GGA-PBEsol gives tungsten cobalt boride (W$_{2}$CoB$_{2}$) (Immm) a formation enthalpy of -0.5 eV per atom.
PET-OMat-S (machine-learned potential) gives a neutral C-on-Si antisite in SiC3 (R3m) (under -0.75% of biaxial strain in the (0001) plane ({111} on the underlying cubic axes), 28-atom cell, Si-rich) a defect formation enthalpy ΔH$_{f}$ of -0.5 eV.
PET-OMat-S (machine-learned potential) predicts that a neutral vacancy on the Si sublattice (site 6 of 6) in ordered Ge$_{0.4}$Si$_{0.6}$ (R3m) (40-atom simulation cell, Ge-rich chemical potentials) has a defect formation enthalpy ΔH$_{f}$ of 2.4 eV.
PET-MAD-S 1.6 (machine-learned potential) predicts that the (110) facet of sphalerite (zinc sulfide) (7.6 Å thick film) has a surface formation energy of 0.5 J/m^2.
GGA-PBEsol gives the (001) facet of tantalum niobium carbide (Ta$_{2}$NbC$_{3}$) (Immm) (14.1 Å thick film) an electron work function of 4.2 eV.
GGA-PBEsol predicts that the (001) facet of palladium nickel germanide (PdNiGe) (P4/nmm) (6.3 Å thick film) has an electron work function of 4.5 eV.
r²SCAN gives the (010) facet of cobalt gold selenide (CoAuSe$_{4}$) (P2$_{1}$/c) (12.0 Å thick film) a theoretical electronic band gap of 0.0 eV.
GGA-PBEsol gives CsCl-type MnRh (110) (8.5 Å thick film) a theoretical electronic band gap of 0.0 eV.
PET-OMAD-S (machine-learned potential) predicts that La2YSe3 (Immm) has a modulus of rigidity (Hill average) of 19.20 GPa, a Young's modulus E in the Hill approximation of 52.68 GPa, a highest Γ-point phonon frequency of the simulation cell of 186.8 cm^-1, an alloy formation enthalpy from the Fm-3m parent compounds LaSe and YSe of 12.03 meV per atom, a Voigt-Reuss-Hill Poisson ratio ν$_{VRH}$ of 0.372 and a polycrystalline longitudinal elastic wave velocity v$_{l}$ of 3.807 km s⁻¹.
MACE-MPA-0 (machine-learned potential) gives Fe$_{2}$SbAsS$_{2}$ (Pc) a formation enthalpy of -0.4 eV per atom.
PBEsol+D3(BJ) gives a 2D form of BiSbTe$_{3}$ (R3m) (1-layer) an E$_{vac}$ − E$_{VBM}$ of 5.1 eV.
GGA-PBEsol gives the (100) surface of PtCoAl (I4mm) (6.9 Å film) a surface formation energy of 2.0 J/m^2.
SevenNet-l3i5 (machine-learned potential) predicts that a neutral H interstitial in rutile magnesium fluoride (24-atom simulation cell, F-rich chemical potentials) has a defect formation enthalpy ΔH$_{f}$ of 3.7 eV.
LAK predicts that InGaAlAs3 (P3m1) has a theoretical electronic band gap of 1.0 eV.
GGA-PBE gives a sheet of HfZrSeS3 (remark: doubtful: it includes the strain energy of another functional's geometry) a formation enthalpy of -1.5 eV per atom.
r²SCAN predicts that RhAl2 (P4/mmm) has a DOS within ~0.4 eV of E$_{F}$ of 0.346 states/eV per atom.